Calculated properties

At the GGA-PBEsol level, NdThP3Se (space group P21/m) shows a f-electron excitation energy to the unoccupied bands in the Hubbard-I approximation of 5.9 eV.
According to GGA-PBEsol, UScSi (space group P4/nmm) has a f-electron excitation energy to the unoccupied bands in the Hubbard-I approximation of 0.1 eV.